compound & space group & system & method & remark & result \\
\hline
Ta3VMo2 & P4/mmm, no. 123 & - & PBEsol & - & density of states N(E) averaged over approximately EF ± 0.2 eV 1.039 states/eV per atom; G_Hill 67.86 GPa; VRH-averaged elastic modulus E 185.2 GPa; C11 362.0 GPa; C12 148.2 GPa; C13 170.8 GPa \\
CdLa3O & Pm-3m, no. 221 & +2% [110] uniaxial strain & r2SCAN+D3(BJ) & doubtful & density of states N(E) averaged over approximately EF ± 0.2 eV 0.620 states/eV per atom \\
Pb4SbBiO & I4mm, no. 107 & - & LAK & - & density of states N(E) averaged over approximately EF ± 0.2 eV 0.151 states/eV per atom \\
CoNiCd2 & P4/mmm, no. 123 & - & rSCAN & - & density of states N(E) averaged over approximately EF ± 0.2 eV 0.739 states/eV per atom; average band velocity magnitude at EF 2.742 10⁵ m/s \\
antiperovskite La3InO & - & +0.75% [110] uniaxial strain & HSE06 & - & density of states N(E) averaged over approximately EF ± 0.2 eV 0.482 states/eV per atom; strain energy per atom 0.412 meV/atom; σ_uniaxial (tensile > 0) 0.708 GPa \\
Si2CGe & P-4m2, no. 115 & pressurized to 7.5 GPa & MS-PBEl & - & density of states N(E) averaged over approximately EF ± 0.2 eV 0.169 states/eV per atom; average band velocity magnitude at EF 4.778 10⁵ m/s \\
MgRhSi & P-62m, no. 189 & - & r2SCAN & - & density of states N(E) averaged over approximately EF ± 0.2 eV 0.325 states/eV per atom \\
Ti3Ga & Pmmn, no. 59 & - & SCAN+rVV10 & - & density of states N(E) averaged over approximately EF ± 0.2 eV 0.782 states/eV per atom \\
PbSi7 & Cmm2, no. 35 & - & r2SCAN & - & density of states N(E) averaged over approximately EF ± 0.2 eV 0.067 states/eV per atom \\
Cu2Zn4AlSi & P-6m2, no. 187 & - & TASK & - & density of states N(E) averaged over approximately EF ± 0.2 eV 0.247 states/eV per atom \\
Zr6RuIn2 & P-62m, no. 189 & - & OFR2 & - & density of states N(E) averaged over approximately EF ± 0.2 eV 1.204 states/eV per atom \\
CaPtN & P42/mmc & - & r2SCAN & - & density of states N(E) averaged over approximately EF ± 0.2 eV 0.285 states/eV per atom \\